First-principles data

| formula | space group | case | method | remark | result |
|---|---|---|---|---|---|
| HfZr2TiO8 | P-42m, tetragonal | +0.75% equibiaxial strain in (001) | DFT-PBE | doubtful | direction-averaged hole mass mh (harmonic mean) 2.411 m₀ |
| ThRu2Sn2 | I4/mmm, tetragonal | - | DFT-PBEsol | - | E_form -0.30 eV atom⁻¹ |
| SbInSe2Te | - | two-dimensional structure, biaxial in-plane strain ε = +2% | PBE+D3 | - | E_strain 6.290 meV per atom; mean normal membrane stress (tension positive) 1.619 N/m |
| Ba2OBr2 | Cmmm, orthorhombic | - | HSE06@PBE | - | calculated minimum vertical band gap 4.759 eV |